Q: What does r2SCAN give for the (11-20) W2Al surface (P-3m1) (film 11.1 angstroms in thickness)?
A: The vacuum work function is 4.88 eV.

Q: What does PBEsol give for the (1 0 0) SrPd2GaSn surface (P4/nmm) (film 9.2 angstroms in thickness)?
A: The vacuum work function is 3.71 eV.